DFT results

Within r2SCAN+rVV10, Al9O12(NO2)F2 (P1, #1) is found to have an atomic volume of 9.3 Å^3/atom.
BeGa2ThN4 (P3121) was studied in r²SCAN, where its atomic volume equals 11.8 Å^3/atom.